Computed values

rev-vdW-DF2 run on Hdmpd adsorbed on Ru(10-11), Hdmpd: 2,4-dimethyl-1,3-pentadiene finished: shortest bond from adsorbate C to surface Ru = 2.18 Å, shortest bond from adsorbate H to surface Ru = 1.98 Å, C-H bond length within the adsorbate = 1.15 Å, longest C-C bond length within the adsorbate = 1.52 Å